We ran r²SCAN on C1 K1 N6 O2 (space group P1̄) and found that its Vzz at the K nucleus is -1.55 ×10²¹ V/m², its quadrupole asymmetry parameter for potassium is 0.49, its magnitude of CQ(K) is 2.27 MHz, its highest K NQR frequency is 1.18 MHz, its Vzz at the C nucleus is -1.51 ×10²¹ V/m² and its quadrupole asymmetry parameter for carbon is 0.45.

We ran r²SCAN on ordered Sc₀.₂₅Ga₀.₇₅N (space group Cm) and found that its Vzz at the Sc nucleus is 1.51 ×10²¹ V/m², its quadrupole asymmetry parameter for scandium is 0.98, its magnitude of CQ(Sc) is 8.03 MHz and its highest Sc NQR frequency is 1.54 MHz.

When Ca4 Co1 Sn8 (space group Pmm2) is calculated with r²SCAN, the Vzz at the Co nucleus is -2.59 ×10²¹ V/m², the quadrupole asymmetry parameter for cobalt is 0.36, the magnitude of CQ(Co) is 26.3 MHz and the highest Co NQR frequency is 5.57 MHz.

We ran r²SCAN on HfTiPd4 (space group C2/m) and found that its Vzz at the Hf nucleus is -6.60 ×10²¹ V/m², its quadrupole asymmetry parameter for hafnium is 0.43, its magnitude of CQ(Hf) is 538 MHz, its highest Hf NQR frequency is 113 MHz, its Vzz at the Ti nucleus is -1.95 ×10²¹ V/m² and its quadrupole asymmetry parameter for titanium is 0.37.

We ran r²SCAN+rVV10 on Cl6 K1 Na1 Pd1 (space group P312) and found that its Vzz at the K nucleus is -0.79 ×10²¹ V/m², its quadrupole asymmetry parameter for potassium is 0.00, its magnitude of CQ(K) is 1.15 MHz, its highest K NQR frequency is 0.574 MHz, its Vzz at the Na nucleus is 0.54 ×10²¹ V/m² and its quadrupole asymmetry parameter for sodium is 0.00.

When Ag1 Br5 Pd1 Tl1 (space group C2/c) is calculated with r²SCAN+rVV10, the Vzz at the Tl nucleus is 12.4 ×10²¹ V/m², the quadrupole asymmetry parameter for thallium is 0.05, the Vzz at the Ag nucleus is -7.09 ×10²¹ V/m² and the quadrupole asymmetry parameter for silver is 0.12.

When Br6 Mg2 Sr1 (space group P3̄1m) is calculated with r²SCAN+rVV10, the Vzz at the Sr nucleus is -0.92 ×10²¹ V/m², the quadrupole asymmetry parameter for strontium is 0.00, the magnitude of CQ(Sr) is 6.81 MHz, the highest Sr NQR frequency is 1.13 MHz, the Vzz at the Mg nucleus is 0.02 ×10²¹ V/m² and the quadrupole asymmetry parameter for magnesium is 0.00.

When USe2Br (space group Cmcm) is calculated with r²SCAN+rVV10, the Vzz at the Se nucleus is 10.0 ×10²¹ V/m², the quadrupole asymmetry parameter for selenium is 0.02, the Vzz at the Br nucleus is -13.0 ×10²¹ V/m², the quadrupole asymmetry parameter for bromine is 0.04, the magnitude of CQ(Br) is 96.7 MHz and the highest Br NQR frequency is 48.4 MHz.

We ran r²SCAN on Cd1 Cs2 Sn1 (space group Cmcm) and found that its Vzz at the Sn nucleus is -4.63 ×10²¹ V/m² and its quadrupole asymmetry parameter for tin is 0.83.

When NaAuSnTe2 (space group P2/c) is calculated with r²SCAN+rVV10, the Vzz at the Na nucleus is 0.18 ×10²¹ V/m², the quadrupole asymmetry parameter for sodium is 0.89, the magnitude of CQ(Na) is 0.458 MHz, the highest Na NQR frequency is 0.257 MHz, the Vzz at the Sn nucleus is 14.2 ×10²¹ V/m² and the quadrupole asymmetry parameter for tin is 0.28.

When Ca1 Fe1 Ge2 Rh1 (space group I4̄m2) is calculated with r²SCAN, the Vzz at the Ca nucleus is -1.42 ×10²¹ V/m², the quadrupole asymmetry parameter for calcium is 0.26, the magnitude of CQ(Ca) is 1.40 MHz, the highest Ca NQR frequency is 0.298 MHz, the Vzz at the Fe nucleus is -1.90 ×10²¹ V/m² and the quadrupole asymmetry parameter for iron is 0.37.

We ran r²SCAN on Sc1 Si2 Y3 (space group Immm) and found that its Vzz at the Sc nucleus is -2.57 ×10²¹ V/m², its quadrupole asymmetry parameter for scandium is 0.61, its magnitude of CQ(Sc) is 13.7 MHz, its highest Sc NQR frequency is 2.82 MHz, its Vzz at the Si nucleus is 0.93 ×10²¹ V/m² and its quadrupole asymmetry parameter for silicon is 0.68.